First-principles data

Q: What does r2SCAN give for AlK₂F₅ (P4/mmm)?
A: The density ρ is 2.59 g cm⁻³, the energy above the lowest-energy combination of other phases is 10 meV/atom and the cohesive energy (E_coh) is 4.73 eV/atom.
As measured, AlK2F5 (AlK2F5-2, orthorhombic Pbcn) has a density of 2.959 g/cm³ (single crystal, 293 K, X-ray density, single-crystal X-ray diffraction).

Q: What does r²SCAN+U give for WY₃O₇ (Cmcm)?
A: The density ρ is 6.50 g cm⁻³ and the energy above the lowest-energy combination of other phases is 15 meV/atom.